Simulation summary

Compound, Space group, Case, Functional, Remark, Result
cubic AtIn, Fm-3m, -, DFT-HSE06, -, calculated minimum direct band gap 1.31 eV; calculated electronic band gap Eg with SOC included 0.98 eV; volumetric mass density 5.96 g cm⁻³; ΔE vs. competing phases 8 meV atom⁻¹
monoclinic cesium palladium arsenide CsPd2As2, C2/m, -, DFT-r2SCAN, -, shear elastic modulus 14 GPa; Young modulus 37 GPa
trigonal vanadium oxide V5O6, P3112, -, DFT-r2SCAN, -, site magnetic moment (max.) 1.89 μ_B; saturation magnetization 0.00 T; FM stabilisation energy against the most favourable competing order -270 meV per magnetic atom
tetragonal zinc molybdenum oxide ZnMoO4 (100) surface, I-4, on: cation, r2SCAN+U, -, E_ads(H2O) on a metal or metalloid ion -0.82 eV; E_ads(NH3) on a metal or metalloid ion -1.21 eV; adsorption energy difference (H2O minus NH3) at a metal or metalloid cation site 0.39 eV
Y12AuTa3O28, P2, (011) surface, DFT-r2SCAN, may be polar, surface energy γ 1.3 J/m^2
Hf2TaWC4, P63/mmc, -, DFT-r2SCAN, -, magnetization M 0.0 μB per atom
rhombohedral barium strontium oxide BaSrO2, R-3m, -, r2SCAN+rVV10, -, bulk modulus K 86 GPa
tetragonal Fe2Ru8Si3Sn2Ti5, I4/mmm, -, r2SCAN+rVV10, -, volumetric mass density 9.02 g cm⁻³; ΔE vs. competing phases 41 meV atom⁻¹; crystal binding energy relative to isolated atoms 6.20 eV/atom; density of states at the Fermi level 0.08 per eV per atom
trigonal Cl2Ga4Mg2O2S5, P3m1, -, r2SCAN+rVV10, -, magnetization M 0.0 μB per atom
zinc-blende MgTe, -, Sb_{Te} defect, "the study of a defect (r2SCAN+rVV10, along one configuration coordinate)", -, room-temperature spectral width of the acceptor emission 0.37 eV; Huang–Rhys parameter S of the defect center 15.4
cubic cesium thallium aluminum fluoride Cs2TlAlF6 (111) surface, Fm-3m, -, band alignment in G0W0 (on r2SCAN's bands), -, "IP (G0W0, most stable surface) 7.93 eV; EA (G0W0, most stable surface) -1.04 eV"
BaSrNiWO6, F-43m, -, DFT-HSE06, -, magnetization M 0.0 μB per atom
rhombohedral scandium hafnium nitride Sc3Hf2N5 (10-110) surface, R-3m, -, DFT-r2SCAN, -, E_ads(H) from r2SCAN -0.32 eV
CeNi5, P6/mmm, -, DFT-r2SCAN, -, magnetization M 0.2 μB per atom
CsNi3FeO8, R-3m, -, r2SCAN+U, -, enthalpy of formation -1.1 eV/atom
La4Ga2O, I4/mmm, -, RPBE, −1.46 eV on another face, DFT-RPBE adsorption energy E_ads of N -1.93 eV